Calculated properties

[LAK on r2SCAN geometries] a-InGaZnO (In:Ga:Zn = 1:1:2), O atom (bonded to 2 Ga and 2 Zn at 1.84 to 2.24 Å), undefected host, quenched structure no. 4 (remark: such values missed their lab check; a learned potential made the glass): NQCC C_Q for ¹⁷O = -2.96 MHz
[r2SCAN molecular dynamics] initially bare TiN(100), then modified (N replaced by O: 5.6 per nm²), recoil ejection of O from the surface, outward normal impulse on the oxygen atom, bound to the surface via 5 titanium neighbors and recessed 0.16 Å from the highest atom, 0.71 nm² simulation cell at 0 K (remark: not checked against measurements): estimated outward kinetic energy of the ejected O atom after a recoil of 9.549 eV = 0.52 eV, estimated outward kinetic energy of the ejected O atom after a recoil of 11.8 eV = 2.86 eV
[r2SCAN-D4//ωB97X-D3(BJ)] the gas-phase dissociative ionization e⁻ + InCl2(dmp) → InCl(dmp) + Cl⁺ + 2 e⁻, dmp: 3-dimethylaminopropyl (remark: not checked against measurements): thermochemical threshold E_th(0 K) = 17.16 eV
[PBE0-D3(BJ)//ωB97X-D3(BJ)] the reactant complex of the gas-phase abstraction Rh(cod)Cp + OH → Rh(cyclo[CH2CH2CHCHCH2CHCHCH])Cp + H2O, doublet; cod: 1,5-cyclooctadiene (remark: not checked against measurements): 298 K enthalpy referenced to the isolated reactants = -58.0 kJ/mol
[r2SCAN+rVV10] clean (110) surface of NiAl, Si atom (bonded to H and 3 C) of intact adsorbed SiHMe3, adsorbate coverage of 1.08 per nm²: Si–H bond length = 1.54 Å, Si–C bond length = 1.86 Å, height relative to the topmost heavy atom of the surface before adsorption = 3.2 Å
[RPBE//r2SCAN+rVV10] H-passivated Si(100)-(2×1), each dimer atom bonded to one H, reaction Si-H* + ZrCp(NMe2)3 → Si-Zr(C5H5)(NMe2)2* + HNMe2 (ligand exchange on a hydrogen-ended surface), periodic surface cell, 1.18 nm² (remark: not checked against measurements): adsorption energy before reaction (negative if bound) = 0.51 eV, ΔE_rxn from the separated reactants to the separated products = 0.68 eV, reaction energy from separated reactants to adsorbed products, before desorption = 1.34 eV, ΔE_des of the gaseous product = -0.67 eV
[GGA-PBEsol] RhSi (P2_13), randomly placed Si vacancies, defect-to-lattice-site ratio 6.2:100, corresponding to 12% of the silicon positions: RMS atomic displacement from lattice sites = 0.08 Å, largest principal strain against the perfect crystal at equal volume (in any cell, uncertain by up to 2 points) = 0.2 %
[harmonic transition-state theory on RPBE//rev-vdW-DF2] SiCl2(CH3)2* dissociation to SiCl(CH3)2* + Cl* at the (111) surface of iridium: log₁₀(k_−1/s⁻¹), reverse step, per site with θ = 1 for each reacting adsorbate, T = 300 °C = -0.5, log10 of the reaction probability per gas-surface collision at 300 °C = -16.2
[r2SCAN+rVV10//rev-vdW-DF2] the reaction SiH2N(CH3)2* → SiHN(CH3)2* + H* on Si-terminated NbSi2(10-12) (remark: the same calculation in rev-vdW-DF2 missed its lab check): forward barrier E_a,fwd, referenced to the adsorbed reactant = 0.37 eV
[scalar-relativistic MP2] single gas-phase pair of neutral Mn and W atoms, head-on approach along the lowest potential curve found, at the stated c.m. energy (remark: not checked against measurements; lacks spin-orbit coupling, which matters here): distance of closest approach at 100 eV = 1.027 Å
[B2GP-PLYP-D3(BJ)//ωB97X-D3(BJ)] gas-phase dissociative electron attachment e⁻ + Zn(OtBu)2 → Zn(OtBu) + OtBu⁻ (remark: not checked against measurements): thermochemical threshold E_th(0 K) = 1.94 eV
[LAK on r2SCAN geometries] a-In-Zn-O (cation ratio In:Zn = 1:3), O atom (bonded to 1 In and 3 Zn; to 2 In and 2 Zn without the defect; 3.09 Å from the defect) at interstitial H (charge -1; as a hydroxyl; nearest metals Zn at 2.3 Å, Zn at 2.3 Å, Zn at 2.4 Å, Zn at 2.5 Å and Zn at 2.7 Å) (remark: such values missed their lab check; a learned potential made the glass; it may ionize in a larger cell; metals trap two of the electrons, and in HSE06 such forms are almost never as stable as charge +1; includes a lasting rearrangement of the glass; the sign means little, as η is near 1): NQCC C_Q for ¹⁷O = 2.68 MHz
[r2SCAN+rVV10] S-substitutional Ge in freestanding ML 2H-WS2 (remark: not checked against measurements): formation energy when neutral (from diamond-structure Ge and α-S) = 3.80 eV
[ωB97M-V/SMD//B3LYP-D4] the aqueous cleavage of the Si-N bond of SiF3-NHSiH3 (a cluster model of silicon nitride) by water (helped by H2SO4), 3 further explicit waters, etchant at 1 mol/L, its parts already together, associative path (remark: this method missed its lab check; rough, as its top isn't a saddle; ωB97M-V's Si-N barriers are far below those from measured etch rates): activation free energy at 25 °C (largest rise from the reactants or any earlier minimum) = 49.7 kJ/mol, per-bond log10 TST rate (rate in s⁻¹) for 1 M preassociated etchant at T = 25 °C = 4.1
[B2GP-PLYP-D3(BJ)//ωB97X-D3(BJ)] the gas-phase dissociative ionization e⁻ + YO → Y⁺ + O + 2 e⁻ (remark: not checked against measurements; a ground state's spin is unsure): thermochemical threshold E_th(0 K) = 13.34 eV
[r2SCAN-D4//ωB97X-D3(BJ)] InCl3⁻ + CO⁺ ion-pair channel of gas-phase InCl3(CO) under electron impact (remark: not checked against measurements): thermochemical threshold E_th(0 K) = 11.67 eV
[CCSD(T)//ωB97X-D3(BJ)] electron-impact cracking of SeHCl gas to SeCl⁺ + H + 2e⁻ (remark: not checked against measurements): thermochemical threshold E_th(0 K) = 12.35 eV
[ωB97M-V/SMD//B3LYP-D4] the aqueous cleavage of the Si-N bond of Si(NH2)(OH)2-N(SiH3)2 (a cluster model of silicon nitride) by acid hydrolysis with H3O⁺, 3 further explicit waters, etchant at 1 mol/L, associative path (remark: this method missed its lab check; the change with temperature is unreliable; ωB97M-V's Si-N barriers are far below those from measured etch rates): activation free energy at 80 °C (largest rise from the reactants or any earlier minimum) = 43.5 kJ/mol, decadic logarithm of the Eyring–Polanyi rate per bond in s⁻¹ at 80 °C with etchant at 1 mol dm⁻³ = 6.4, activation free energy at 160 °C (largest rise from the reactants or any earlier minimum) = 62.6 kJ/mol, decadic logarithm of the Eyring–Polanyi rate per bond in s⁻¹ at 160 °C with etchant at 1 mol dm⁻³ = 5.4
[HSE06 on r2SCAN geometries] InGaZnO4 quenched into the amorphous state at 270 K ps⁻¹, O atom (bonded to 1 In and 3 Zn; 3.99 Å from the defect) at an O vacancy holding one H (charge -1; as H on metal; the missing O was bonded to 1 In and 3 Zn; nearest metals In at 1.6 Å, In at 1.8 Å, Zn at 2.0 Å, Zn at 3.6 Å and In at 3.9 Å) (remark: such values missed their lab check; a learned potential made the glass; metals trap two of the electrons, and in HSE06 such forms are almost never as stable as charge +1; includes a lasting rearrangement of the glass): NQCC C_Q for ¹⁷O = 2.20 MHz
[r2SCAN+rVV10] O on B's site beside Cl on N's site in free-standing monolayer h-BN (remark: the same atoms are lower as another defect; such values missed their lab check): (+/0) donor level above the valence band = 0.74 eV, ε(+1/0) − E_vac = -5.30 eV, acceptor ionization energy (0/-) = 2.80 eV, ε(0/-1) − E_vac = -3.24 eV
[RPBE] cluster of 3 Mo atoms on the bare TaC(100) surface, lowest total energy among the structures sampled, no cluster-surface reaction (remark: the same calculation in r2SCAN+rVV10 missed its lab check): binding energy per atom relative to isolated adatoms (positive = bound) = 1.19 eV, binding energy of one atom to the rest of the adsorbed cluster, relative to an isolated adatom (positive if bound) = 1.61 eV, energy per metal atom referenced to the bulk phase of the metal = 1.66 eV, cluster binding energy per atom with respect to atoms in vacuum (> 0 if bound) = 3.99 eV
[HSE06] GeSi3 (P-4m2), substitutional oxygen impurity at the germanium site (OGe), ordered compound, μ_i set to the pure elements (remark: not checked against measurements): E_form (E_F at midgap) = -0.45 eV, defect charge state q (E_F at midgap) = 0.00 e, E_f(q = 0, E_F = E_VBM) = -0.45 eV, E_f(q = -1, E_F = E_VBM) = 0.33 eV
[HISS] an O vacancy near the interface of amorphous Al2O3 on amorphous In3GaZn2O8, 2.0 Å into the amorphous Al2O3 from interface 1, at a site bonded to 2 Al + 1 In (remark: one site in one model; a nearby site is lower; a lower state of another sort isn't counted; includes a wider rearrangement of the stack; not converged with the cell's size; a lower structure may be missing; the same calculation in HSE06 missed its lab check): effective correlation energy U_eff at charge state +1 = -1.15 eV
[GGA-PBEsol] gallium-doped TiO2 anatase with interstitial lithium (2 Ga in place of Ti and 2 Li_int in 8 formula units), lowest-energy configuration found, relaxed to zero stress, space group P-1, parent anatase axes with a ≤ b (remark: the same calculation in r2SCAN+rVV10 missed its lab check): soft-mode frequency along the a axis = 102 cm^-1, b-axis soft-mode frequency = 189 cm^-1, wavenumber of the soft transverse optical phonon polarised along c = 132 cm^-1, a-axis soft-mode contribution normalized to the a-axis ionic dielectric constant = 0.69, fractional soft-mode contribution to ε_ion along b = 0.42, c-axis soft-mode contribution normalized to the c-axis ionic dielectric constant = 0.11
[r2SCAN+rVV10] H(ads) on bare Cu(111), atomic adsorption, 1.14 adsorbates per nm²: Q_Bader(adsorbate), net = -0.30 e, adsorption-induced work function change = -0.02 eV, adsorbate spin magnetic moment from Hirshfeld partitioning (absolute value) = 0.00 Bohr magnetons
[scalar-relativistic r2SCAN] single gas-phase pair of neutral Be and F atoms, in the lowest electronic state located: E(HOMO) at a distance of 0.05 Å = -4.08 eV, E(HOMO) at a distance of 0.07 Å = -4.58 eV, E(HOMO) at a distance of 0.1 Å = -5.18 eV, E(HOMO) at a distance of 0.125 Å = -5.07 eV, E(HOMO) at a distance of 0.15 Å = -4.54 eV, E(HOMO) at a distance of 0.2 Å = -3.82 eV
[PBE0-D3(BJ)] gaseous NbF: energy of the broken-symmetry triplet relative to the quintet = 66.2 kJ/mol
[PBEsol + Boltzmann transport with a constant mean free path] CrB-type YSi, r2SCAN cell and atomic positions, with b > a > c (remark: the same calculation in r2SCAN missed its lab check; so anisotropic that a polycrystal's value can lie far from the mean): weak-field ordinary Hall coefficient at 295 K with the magnetic field along the a axis = 0.284 ×10⁻¹⁰ m³/C, normal Hall coefficient at 295 K (low field along b, negative for n-type conduction) = 1.88 ×10⁻¹⁰ m³/C, low-field ordinary R_H (295 K, H ∥ c) = -0.290 ×10⁻¹⁰ m³/C, orientationally averaged weak-field ordinary Hall coefficient at 295 K = 0.626 ×10⁻¹⁰ m³/C
[HSE06 on r2SCAN geometries] a-In-Ga-O (cation ratio In:Ga = 3:1), O atom (bonded to 2 In and 2 Ga at 1.85 to 2.38 Å), undefected host, quenched structure no. 4 (remark: such values missed their lab check; a learned potential made the glass): NQCC C_Q for ¹⁷O = 3.18 MHz
[r2SCAN on HSE06 geometries] baddeleyite-type HfO2, nitrogen-fluorine pair (N(O)–F(i)), charge -1, spin 1/2, on the O site with 3 Hf at a mean 2.08 Å, about C1 symmetry, nucleus: N with 3 Hf at 2.10 to 2.15 Å and 1 F at 2.15 Å, part of the defect and with the most spin (remark: this charge is never the stable one; in a test radical the isotropic part was over 25% off the all-electron value): a_iso(¹⁴N) = 50.3 MHz, ¹⁴N anisotropic hyperfine constant b (A∥ = a + 2b) = 37.7 MHz
[HSE06 on r2SCAN geometries] a-InGaZnO (In:Ga:Zn = 3:1:1), In atom (bonded to 6 O; 3.35 Å from the defect) at an O vacancy holding one H (charge +1; as H on metal; the missing O was bonded to 2 In, 1 Ga and 1 Zn; nearest metals Ga at 1.9 Å, In at 2.4 Å, In at 2.5 Å, Zn at 2.6 Å and In at 3.4 Å) (remark: such values missed their lab check, which had only other elements; a learned potential made the glass): ¹¹⁵In quadrupolar coupling constant C_Q = 255 MHz
[ωB97M-V//ωB97X-D3(BJ)] gas-phase dissociation InMe2(NHtBu) → InMe2 + NHtBu (remark: not checked against measurements): bond dissociation energy at 0 K = 3.03 eV